DFT results

BaRhCoP2 [I-4m2] was studied in PBEsol+SOC, where its theoretical band gap E_g equals 0.0 eV. Within revTPSS, VAu [P4/nmm] (at 16 GPa) is found to have a DOS near E_F (about ±0.2 eV) of 0.917 states/eV per atom, a ⟨v_F⟩ of 2.713 10⁵ m/s, a spin polarization around the Fermi energy of 13.03 % and a maximum local spin moment of 0.493 Bohr magnetons. Pb3ZnSeTe3 [Pm] was studied in MACE-MPA-0 (machine-learned potential), where its formation energy from the elements equals -0.4 eV per atom. Within HSE, ordered MgGeP0.5Sb1.5 [C2] is found to have a V/N of 29 Å3/atom. ZrWAlC [P-3m1] was studied in BEEF-vdW, where its theoretical band gap E_g equals 0.0 eV. Within HSE, LaYSe3 [Pnma] is found to have an electron effective mass of 1.09 m0. HfTiSnPtSe8 [P2/m] was studied in sX-LDA, where its theoretical band gap E_g equals 0.0 eV. Within GGA-PBEsol, BaCdIn3 [I-4m2] is found to have a lowest optical phonon frequency at Γ (imaginary shown as negative) of 31.45 cm^-1. MnSnS4 [P2/m] (+1.5% shear deformation between [010] and [001]) was studied in r²SCAN+rVV10 (remark: without LO-TO splitting), where its ω_max(Γ) equals 357 cm^-1. Within PBE0, SrAg2Te2 [I4/mmm] is found to have a theoretical smallest valence-to-conduction band gap at the same k-point of 1.972 eV. Within TPSS, Ti3WAl2 [P4/mmm] is found to have a DOS near E_F (about ±0.4 eV) of 0.720 states/eV per atom. Within r²SCAN, Y2W2O9 [P-1] is found to have a theoretical smallest valence-to-conduction band gap at the same k-point of 3.399 eV.